Simulation summary

(112) slab of tetragonal WSi2 with one Ir atom substituted at the W site 5.1 Å below its Si-terminated surface
functional: rev-vdW-DF2
height of Ir relative to the top atomic plane of the clean surface: -5.10 Å
off-center displacement of Ir: 0.02 Å
distance from the iridium atom to its nearest silicon neighbor: 2.63 Å
distance from the iridium atom to its nearest tungsten neighbor: 3.16 Å
Bader charge on Ir: -1.12 e
max. host atom displacement: 0.14 Å